Crystal & Symmetry & System & Theory & E_surf [J/m2] \\
\hline
Ga1 In1 O3 & R-3 & (0001) face, film thickness 14.3 Å & PET-OMat-S (machine-learned potential) & 1.01 \\